the (11-20) Nb4SnC2P surface (P-6m2) (8.1 Å film) was studied in r²SCAN, where its avg. NN distance rNN equals 2.279 Å, its height difference between the highest and lowest nuclei in the film equals 7.036 Å and its shortest interatomic contact equals 2.065 Å. Within PBEsol, Sc_i⁰ in YScN2 (yttrium scandium nitride) (C2/m) (32-atom cell, from the pure elements) is found to have a formation enthalpy of 4.69 eV. Within PBEsol, Nb_i⁰ in NiNbGe2 (nickel niobium germanide) (P4/nmm) (32-atom cell, from the pure elements) is found to have a formation enthalpy of 4.37 eV. Within PBEsol, a (001) slab of Ta2Mo intermetallic (P4/nmm) (9.8 Å film) is found to have a surface energy of 3.21 J/m². K2CaBr4 (potassium calcium bromide) (C2/m) was studied in HSE06, where its a-axis lattice constant equals 14.56 Å, its unit-cell edge length b equals 4.301 Å, its c-axis lattice parameter equals 9.049 Å, its theoretical density equals 2.976 g/cm^3, its avg. NN distance rNN equals 3.031 Å and its β angle of the conventional unit cell equals 120.4 °. Pb_In in InAl3P4 (indium aluminum phosphide) (P-4m2) (1 in 4) was studied in r²SCAN, where its energy of substitution equals 1.88 eV. CaPb2O5 (calcium lead oxide) (P-1) was studied in LDA+U, where its effective mass of electrons equals 0.30 mₑ. Within r2SCAN+D3(BJ), a sheet of Sn2Ge2S3Se5 (Pm) (3 layers) (remark: doubtful) is found to have an ionisation energy of 6.36 eV.